Computed values

The reaction [C2H5O]* + Ru(tmm)(CO)3 → [C2H5O]Ru(tmm)(CO)2* + CO (Ru(tmm)(CO)3 = tricarbonyl(trimethylenemethane)ruthenium) at a full inhibitor layer of ethanol (bound by EtOH → C2H5O* + ½ H2; 5.7 per nm²), less one molecule per cell, on bare Ru(0001) (1.57 nm² cell, gas at 10 Pa) was studied in transition-state theory on r²SCAN+rVV10 (remark: not checked against measurements; from a constrained structure, not a true saddle; the top may be a constrained point on the way into the layer; with estimated vibrations), where its Arrhenius Ea of the reaction from the adsorbed state at 250 °C equals 0.35 eV, its log10 of the forward prefactor in s⁻¹ at 250 °C, with the adsorbed state as the initial state equals 12.1, its log10 of the forward rate constant from the adsorbed state (s⁻¹) at 250 °C equals 8.6, its lg(k_rev/s⁻¹), T = 250 °C equals -0.8 and its log10 of the reactive uptake coefficient at 250 °C equals -5.9. Within ωB97M-V//ωB97X-D3(BJ), the gas-phase ion-pair formation e⁻ + Ru(NMe2)3 → Ru(NMe2)2⁺ + NMe2⁻ + e⁻ (remark: not checked against measurements) is found to have a thermodynamic energy threshold E_thr at 0 K of 8.89 eV.